Simulation summary

lead(II) zirconate in Amm2, uniaxial ε_[010] = +1.5%, ε_⊥ = 0 by PET-OMat-S (machine-learned potential) => E_strained − E_unstrained 2.334 meV per atom, tension-positive uniaxial stress 3.233 GPa
SnSi3Ge4 in P3m1, (0001) plane strained biaxially by +2.4% by MACE-MPA-0 (machine-learned potential) => E_strained − E_unstrained 11.08 meV per atom, avg. in-plane stress (+ = tension) 3.026 GPa